DFT results

At the DD-RSH-CAM+SOC level, NaBiHf2O6 (Imm2) shows a calculated energy band gap of 4.50 eV.
According to r²SCAN+rVV10, CdZn3Se3Te (Pmm2) has a calculated energy band gap of 1.22 eV.